First-principles data

Formula; Space group; Case; Theory; Result
GeSeS; P21/c; 2 + 2 superlattice; HSE06+D3; "mean distance from S to its 2 nearest neighbours 2.225 Å; mean distance from Se to its 2 nearest neighbours 2.357 Å"
AlSe; I4/mmm; -; DFT-r2SCAN; volume 20.1 Å³/atom
Hf4InGaC2; R-3m; 1 + 1 superlattice; DFT-r2SCAN; "density 11.37 g/cm³; mean distance to the nearest neighbour 2.455 Å; lattice constant a 3.296 Å; lattice constant c 42.99 Å; mean distance from Ga to its 12 nearest neighbours 3.109 Å; mean distance from In to its 12 nearest neighbours 3.210 Å"
La4PTeSe2; P2/m; -; BEEF-vdW; theoretical band gap 0.00 eV
Sr2AlInSn3; Cm; 1 + 1 superlattice; SevenNet-l3i5 (machine-learned potential); elastic Debye temperature 140.7 K
AgInSeS; Pc; 2 + 2 superlattice; DFT-r2SCAN; energy of formation -0.46 eV/atom
LiLuPdSi; F-43m; -; LDA (VWN); theoretical band gap 0.54 eV
Ca2Cu2AsSb; Pmma; -; PET-OMat-S (machine-learned potential); bulk modulus 57 GPa